{"compound": "Ba2Ni2Ge2N", "space_group": "C2/m, #12", "method": "r2SCAN", "barium 5d density of states at the Fermi energy per eV per barium atom": 0.31, "nickel 3d density of states at the Fermi energy per eV per nickel atom": 0.45, "germanium 4s density of states at the Fermi energy per eV per germanium atom": 0.020, "germanium 4p density of states at the Fermi energy per eV per germanium atom": 0.38, "nitrogen 2p density of states at the Fermi energy per eV per nitrogen atom": 0.29}
{"compound": "Cr5Se6", "space_group": "P-31c, #163", "method": "r2SCAN", "NN Cr–Se separation [Å]": 2.58}
{"compound": "6H-PbI2", "method": "r2SCAN+rVV10", "elastic tensor component C11 [GPa]": 26.4, "elastic tensor component C12 [GPa]": 10.6, "elastic tensor component C13 [GPa]": 9.4, "elastic tensor component C33 [GPa]": 19.5, "elastic tensor component C44 [GPa]": 6.4, "elastic tensor component C14 [GPa]": 1.1}
{"compound": "Ti8In2C3N3", "space_group": "P-3m1, #164", "method": "r2SCAN", "imaginary part of the dielectric constant due to interband transitions at 0.5 eV": 58, "imaginary part of the dielectric constant due to interband transitions at 0.75 eV": 49, "imaginary part of the dielectric constant due to interband transitions at 1 eV": 33, "imaginary part of the dielectric constant due to interband transitions at 1.25 eV": 26, "imaginary part of the dielectric constant due to interband transitions at 1.5 eV": 29, "imaginary part of the dielectric constant due to interband transitions at 2 eV": 24}
{"compound": "MgCrZn4", "space_group": "F-43m, #216", "method": "r2SCAN", "DOS at the Fermi level [per eV per atom]": 0.19}
{"compound": "GaTi4Se8", "space_group": "R-3m, #166", "method": "r2SCAN", "gallium 4s density of states at the Fermi energy per eV per gallium atom": 0.064, "gallium 4p density of states at the Fermi energy per eV per gallium atom": 0.027, "titanium 3d density of states at the Fermi energy per eV per titanium atom": 0.99, "selenium 4p density of states at the Fermi energy per eV per selenium atom": 0.077}
{"compound": "ZrZn2", "space_group": "P6/mmm, #191", "method": "r2SCAN", "computed Eg [eV]": 0.00, "measured": "ZrZn2 (cubic Laves, MgCu2 type, Fd-3m): band gap 0 eV (a metal, no gap)"}
{"compound": "Y2Sc2CBi2", "space_group": "I4/mmm, #139", "method": "r2SCAN", "wavelength at the reflectance minimum [nm]": 610, "reflectivity at the dip wavelength [%]": 33}